Calculated properties

r²SCAN+D3(BJ) gives Sr2SCl2 (R-3m) a lowest Γ-point phonon frequency excluding acoustic modes (imaginary reported as negative) of 70.74 cm^-1.
PBEsol predicts that RbLi2F3 (Immm) has a theoretical minimum vertical band gap of 7.287 eV.
PBEsol gives K2CdSiSe4 (I-4) an εs of 12.2.
PBEsol gives Zn3Cd3SeTe5 (P3m1) a formation energy per atom of -0.38 eV per atom.
r2SCAN predicts that Cu2ZnSiS3Se (Cm) has an effective mass of electrons of 0.21 m_e.
r2SCAN predicts that Na2YScTe4 (P2/m) has a formation energy per atom of -1.50 eV per atom.
HSE06 predicts that ZrNi2Hg3 (P6/mmm) has a lowest Γ-point phonon frequency excluding acoustic modes (imaginary reported as negative) of -58.04 cm^-1.
PET-OMAD-S (machine-learned potential) gives Ag5Sn (P-62m) a lowest Γ-point phonon frequency excluding acoustic modes (imaginary reported as negative) of 56.28 cm^-1.
MACE-MPA-0 (machine-learned potential) predicts that Ba2CuO3 (Immm) has an average volume per atom of 17.5 Å3/atom.
PBEsol predicts that YNiGe2 (Amm2) has a formation energy per atom of -0.41 eV per atom.
r2SCAN predicts that RbInSe (Cmcm) has a lowest Γ-point phonon frequency excluding acoustic modes (imaginary reported as negative) of 43.67 cm^-1.
PBEsol predicts that Ag2HgSnSSe3 (Cm) has a formation energy per atom of -0.22 eV per atom.
LDA gives RaMg2TeS2 (Immm) an orientationally averaged effective hole mass (harmonic average) of 0.413 m_e.
LDA gives CdS (R3m) (remark: doubtful: it includes the strain energy of another functional's geometry) a formation energy per atom of -0.66 eV per atom. As measured, CdS (hexagonal, P63mc) has a formation enthalpy of -149.4 kJ/mol (298 K).
r2SCAN predicts that Be2Si2BiSb3 (C2) has a formation energy per atom of 0.10 eV per atom.
HSE06 predicts that PdAlTe4 (C2/m) has an electronic density of states near the Fermi level (within about 0.2 eV) of 0.348 states/eV per atom.